Compound	System	Theory	Sb–O(carboxyl) distance [Å]	Shortest Sb–OH bond length [Å]	d_max(Sb–OH) [Å]
[Sb(C2O4)(OH)4]- (solvent: water)	octahedral, singlet, ligand bound by 2 carboxyl O; ligand, in any protonation state: oxalate	B3LYP-D4/C-PCM with no outer waters	2.110	1.981	1.988